DFT results

According to rev-vdW-DF2, the reaction Ru(dmpd)2* + H* → Ru(dmpd)* + Hdmpd* on Ru(0001) (Hdmpd: 2,4-dimethyl-1,3-pentadiene, dmpd: 2,4-dimethylpentadienyl) (remark: this method puts whole depositions too far uphill) has a reaction energy with each species adsorbed separately of -2.46 eV.